Computed values

gaseous BiI2 was studied in PBE0-D3(BJ), where its Bi-I distance (centre to ligand) equals 2.780 Å, its intrinsic atomic orbital charge on the central Bi equals 0.42 e and its Bader charge on the central Bi equals 0.70 e.